Calculated properties

## V₃S₄Se₂ (space group P3̄m1)
LDA results
remark: doubtful
electronic density of states near the Fermi level (within about 0.2 eV): 0.758 states/eV per atom

## IrPt3Si4 (space group Pm)
r2SCAN results
electronic density of states near the Fermi level (within about 0.2 eV): 0.211 states/eV per atom

## Ge₂As₂Te₅ (space group P3̄m1), under biaxial strain of +1% in the (0001) plane
HSE06@PBE results
remark: doubtful: the k-points may have missed a band edge, or a crossing of bands
theoretical E_g: 0.5 eV

## TaVS5 (space group I4mm), at 0.5 GPa
PBEsol results
V/N: 31 Å³/atom

## ordered Mg₀.₅Zn₀.₅F₂ (space group Cmmm)
r2SCAN results
CBM effective mass: 0.52 m₀

## ordered Sn₀.₅Si₀.₅O₂ (space group C2)
PBEsol0 results
theoretical minimum direct energy gap: 5.361 eV

## ordered W₀.₇₅Mo₀.₂₅O₃ (space group P4/mmm), under biaxial strain of -2.4% in the (110) plane
SevenNet-0 (machine-learned potential) results
V/N: 14 Å³/atom

## Ga4TeSeS2 (space group P3m1), +2% uniaxial strain along [1-100]
PBE+D3(BJ) results
cell parameter a: 3.828 Å
lattice constant c: 15.66 Å
crystallographic density D_x: 4.649 g cm⁻³
nearest-neighbor distance averaged over all atoms: 2.451 Å
smallest first-neighbour distance of selenium: 2.486 Å
largest Se–ligand distance in the first coordination shell: 2.500 Å